formula & system & functional & F-H distance at the transition state (a bond that the reaction breaks) [Å] & lower bound on the transition state's imaginary frequency [cm-1] \\
\hline
clean W(110) & etch step HF(g) → F (on 1 W) + H (on 2 W) (HF breaking its H-F bond), 1.13 nm² cell & r2SCAN+rVV10 & 1.14 & 898 \\